Computed values

With HSEsol, we obtain for a neutral vacant vanadium site (16-fold site) in rhombohedral Ti₂V₁₁ intermetallic (R-3m) (supercell of 52 atoms) an electronic density of states near the Fermi level (within about 0.4 eV) of 0.879 states/eV per atom. With PBEsol, we obtain for Co-site Ru (12-fold site) in hexagonal Co₂Al₅ intermetallic (P6₃/mmc) (1/8 substitution) an electronic density of states near the Fermi level (within about 0.4 eV) of 0.358 states/eV per atom. With optB88-vdW, we obtain for trigonal niobium carbide (Nb₂C) (P-3m1) an electronic density of states near the Fermi level (within about 0.4 eV) of 0.541 states/eV per atom. Calculations on orthorhombic Ta₃VCo₂ intermetallic (Fmm2) with SOGGA11 yield an electronic density of states near the Fermi level (within about 0.4 eV) of 1.119 states/eV per atom and an energy of mixing ΔE_mix (reference states: Ta₂Co and V₂Co, both in space group I4/mcm) of 19.84 meV per atom. With r2SCAN, we obtain for Ni3Fe (P4/mmm) an electronic density of states near the Fermi level (within about 0.4 eV) of 0.908 states/eV per atom, a near-EF spin polarization of -69.10 % and a maximum atom-resolved spin moment of 2.969 Bohr magnetons. Experiment gives Ni3Fe (Cu3Au type (L1_2), Pm-3m) an ordered moment of 2.97 μB (for Fe, 298 K, neutron diffraction and magnetization). Calculations on rhombohedral lithium rhenium oxide (Li₂ReO₃) (R-3c) with r2SCAN yield an electronic density of states near the Fermi level (within about 0.4 eV) of 0.116 states/eV per atom, a near-EF spin polarization of 14.25 % and a maximum atom-resolved spin moment of 1.789 Bohr magnetons. With PBEsol, we obtain for neutral Ni on the Co site (site 1 of 2) in monoclinic Co₃Ni₄Cu intermetallic (P2/m) (supercell of 32 atoms) an electronic density of states near the Fermi level (within about 0.4 eV) of 1.276 states/eV per atom, a near-EF spin polarization of -63.88 %, a total spin moment ms of the cell of 27.37 Bohr magnetons and a maximum atom-resolved spin moment of 1.671 Bohr magnetons. With PBEsol, we obtain for rhombohedral Pt₇Ag₆ intermetallic (R-3m) an electronic density of states near the Fermi level (within about 0.4 eV) of 0.514 states/eV per atom. Calculations on Fe8Pt (I4/mmm) with HSE06 yield an electronic density of states near the Fermi level (within about 0.4 eV) of 0.443 states/eV per atom, a near-EF spin polarization of -47.93 % and a maximum atom-resolved spin moment of 3.184 Bohr magnetons. With HSE06, we obtain for Nb-site Ta (3-fold site) in hexagonal niobium nitride (NbN) (P-62m) (1/18 substitution) an electronic density of states near the Fermi level (within about 0.4 eV) of 0.098 states/eV per atom. Calculations on hexagonal Zr₅Sb₃Se (P6₃/mcm) with LDA yield an electronic density of states near the Fermi level (within about 0.4 eV) of 0.604 states/eV per atom. Calculations on Pt-site Cu in A15 V₃Pt (1/8 substitution) with PBEsol yield an electronic density of states near the Fermi level (within about 0.4 eV) of 1.217 states/eV per atom.